Computed values

When gaseous AlF3(thf) (name: trifluoro(tetrahydrofuran)aluminium) is calculated with binary-encounter-Bethe (BEB) theory on G0W0 levels//ωB97X-D3(BJ) (remark: not checked against measurements), the total electron-impact ionization cross section at 15 eV is 0.494 Å², the total electron-impact ionization cross section at 20 eV is 3.50 Å², the total electron-impact ionization cross section at 30 eV is 9.02 Å², the total electron-impact ionization cross section at 50 eV is 14.5 Å², the total electron-impact ionization cross section at 70 eV is 16.4 Å² and the total electron-impact ionization cross section at 100 eV is 16.8 Å².
When the band of the O-H stretch of OH bonded to Si (one mode per cell) at the reacting site after the step O-H* + (O)2Hf(C5H5)(NMe2)* → (O)3Hf(C5H5)* + HNMe2 (earlier: HfCp(NMe2)3 binds at O-H and loses NMe2 as HNMe2, then the grafted group loses NMe2 as HNMe2 to another O-H) on a-SiO2 terminated by OH at an areal density of 4.1 nm⁻² (cell area 1.5 nm²) is calculated with GGA-PBEsol (remark: not checked against measurements; one small patch, and a learned potential made the glass; the product may have lower forms), the out-of-plane IR intensity per cell is 0.6 km/mol.
When an adsorbed nickel cluster of 3 atoms on single-layer MoTe2 (unreacted with the surface) is calculated with r2SCAN+rVV10 (remark: this method missed its lab check; an atom lies within the surface; rests on an intact structure that is metastable against reacting with the surface; the flat form isn't level), the energy difference between heaped or upright and flat-lying structures (former minus latter) is 0.77 eV.
When C_i near the interface of nitrided SiO2 with polar-face 4H-SiC (5.6 Å into the amorphous SiO2 from interface 2, the C face, (000-1), of 4H-SiC against nitrided SiO2, bonded to 2 O + 1 Si at charge +2, bonded to 1 O + 2 Si at charge -2) is calculated with TASK (remark: one site in one model; a metastable level in HSE06; not converged with the cell's size; the same calculation in HSE06 missed its lab check), the thermodynamic charge-state transition energy (+2/+1) measured from the valence band top of 4H-SiC is 0.94 eV.